Simulation summary

Crystal; Space group; System; Method; Remark; Result
film of ZrO2 on SiO2-covered Si(001); -; "Si atom (bonded to 1 H at 1.48 Å, 2 O at 1.62 to 1.63 Å and 1 Si at 2.38 Å; bonded to the added H; 0.2 Å into the amorphous SiO2 from the Si/SiO2 interface at the channel's upper face) at interstitial H (charge 0; spin moment 1 μB; 1.3 Å into the amorphous SiO2 from the Si/SiO2 interface at the channel's upper face) in a stack"; PBEsol ΔSCF on HSE06 geometries; "atoms' shifts narrowly missed their lab check; one small model of the interface; the frozen core made Si's shifts 12% too large in test molecules"; "Si 2p initial-state shift referenced to the same atom without the defect -0.04 eV; final-state (screening) contribution to the Si 2p binding energy shift relative to the same atom in the defect-free structure 0.26 eV"
Si2N2O; Cmc21; N on O's site next to N on O's site, charge +2, atom: Si with 4 N at 1.68 to 1.95 Å, 1.9 Å from the defect; r2SCAN ΔSCF; "such values missed their lab check; the frozen core may make Si's shifts 10 to 20% too large"; initial-state contribution to the Si 2p core-level shift relative to the perfect crystal 1.76 eV